Computed values

| crystal | symmetry | system | theory | calculated lowest direct bandgap [eV] |
|---|---|---|---|---|
| monoclinic ZnSbO2F | P21/m, No. 11 | - | DFT (LDA) | 2.856 |
| trigonal HfTiSn2C4 | P3m1, No. 156 | -3% biaxial strain in (11-20), no Poisson relaxation | GW (G0W0@r2SCAN) | 1.816 |